| formula | space group | case | method | surface energy γ [J/m^2] |
|---|---|---|---|---|
| ZrIrSi (100) | Pnma | 9.8 Å slab | MACE-MPA-0 (machine-learned potential) | 2.37 |